Within GGA-PBEsol, monoclinic Pt$_{2}$PdGe (C2/m) is found to have a volume of 14.9 A^3/atom. Within r²SCAN, a (110)-oriented tetragonal HfTiMnRh surface (P4mm) (t$_{film}$ = 10.9 Å) (remark: doubtful) is found to have a total magnetic moment per atom of 0.26 μB/atom.